r2SCAN+rVV10 predicts that LaZn$_4$Ga$_3$ (P4/mmm) has a net magnetic moment of 0.00 μB/atom.

r2SCAN+U gives Sr2NiUO6 (P21/c) (remark: the magnetic order is undecided) a net magnetic moment of 0.00 μB/atom.

r2SCAN meta-GGA predicts that Sr$_{12}$Co$_{10}$O$_{27}$ (P1) (remark: the magnetic order is undecided) has a net magnetic moment of 0.08 μB/atom.

r2SCAN meta-GGA predicts that Nb$_3$CP (Cmcm) has a net magnetic moment of 0.00 μB/atom.

HSE06 hybrid DFT gives SrCrF$_4$ (I4/mcm) (remark: the magnetic order is undecided) a net magnetic moment of 0.67 μB/atom.

HSEsol gives Bi$_{12}$Sc$_{11}$InO$_{48}$ (C2) a net magnetic moment of 0.00 μB/atom.

r2SCAN+rVV10 predicts that HfSn6Te8 (R-3) has a net magnetic moment of 0.00 μB/atom.

r2SCAN meta-GGA predicts that Hf2Fe3Cu (P63/mmc) has a net magnetic moment of 0.00 μB/atom.

HSEsol predicts that Zn$_8$Ge$_8$Sb$_{15}$O (C2) has a net magnetic moment of 0.00 μB/atom.

r2SCAN+rVV10 predicts that Pb$_2$Sn$_2$P$_3$ (R$\bar{3}$m) has a net magnetic moment of 0.00 μB/atom.

r2SCAN meta-GGA predicts that CsAu$_3$S$_2$ (P$\bar{3}$m1) has a net magnetic moment of 0.00 μB/atom.

HSE06+D3 predicts that Zn$_4$(P$_2$S$_6$)$_3$ (C2/m) has a net magnetic moment of 0.00 μB/atom.

r2SCAN meta-GGA gives HfZrCuSi$_4$ (Cmcm) a net magnetic moment of 0.00 μB/atom.

r2SCAN meta-GGA gives Sc3GeSe2 (Immm) a net magnetic moment of 0.00 μB/atom.

r2SCAN meta-GGA predicts that MoGe$_{63}$ (P$\bar{4}$3m) has a net magnetic moment of 0.00 μB/atom.

r2SCAN meta-GGA predicts that Ti5TaB3 (C2/m) has a net magnetic moment of 0.00 μB/atom.